DFT results

TiGeO4 (space group C2/m), C2/m order with 25% unlike pairs by HSE06 → theoretical band gap Eg 4.4 eV
AuCoS₂ (space group R3̄m) by HSE06 → theoretical band gap Eg 1.3 eV
MnFe2Co4Pd2 (space group P3m1) by rVV10 → theoretical band gap Eg 0.0 eV
Pt₃NiS₈ (space group R3̄m), +1.6% biaxial strain in the (10-10) plane by PBEsol+DMFT → theoretical band gap Eg 0.3 eV
KAlSe2 (space group I-42d), at 6 GPa by HSE06 → theoretical band gap Eg 3.8 eV
VFeCoGa (space group F4̄3m), -0.8% uniaxial strain along [001] by PBEsol → theoretical band gap Eg 0.0 eV
Y₃ScGeBiSe₂ (space group Pm), on the lattice of Y3ScGeBiTe2 by HSE03 → theoretical band gap Eg 0.0 eV
Ba₂CdBi₂ (space group Cmc2₁) by HSE06 → theoretical band gap Eg 0.5 eV
Bi₂Te₃ (space group C2) by TASK → theoretical band gap Eg 1.1 eV [measured: Bi2Te3 (trigonal, R-3m): band gap 0.13 eV]
Pd₇In (space group I4/mmm) by r2SCAN → theoretical band gap Eg 0.0 eV
TaHf2Cr4Mo (space group Pmmm), on the lattice of TaNb2Cr4Mo by LAK → theoretical band gap Eg 0.0 eV
In₆AsSb₅ (space group Pmm2), on the lattice of Ga6AsSb5 by M08-SO → theoretical band gap Eg 2.5 eV